HSE06 with spin–orbit coupling run on enargite-type Cu3SbS4, electrons as charge carriers finished: Seebeck coefficient at 600 K (doping 1e+18 per cm³) = -347 μV/K, Seebeck coefficient at 600 K (doping 1e+19 per cm³) = -189 μV/K, Seebeck coefficient at 600 K (doping 1e+20 per cm³) = -125 μV/K, Seebeck coefficient at 600 K (doping 1e+21 per cm³) = -83 μV/K
HSE06 with spin–orbit coupling run on Li4SnS4 in Pnma, holes finished: Seebeck coefficient at 600 K (doping 1e+18 per cm³) = 658 μV/K, Seebeck coefficient at 600 K (doping 1e+19 per cm³) = 460 μV/K, Seebeck coefficient at 600 K (doping 1e+20 per cm³) = 272 μV/K, Seebeck coefficient at 600 K (doping 1e+21 per cm³) = 122 μV/K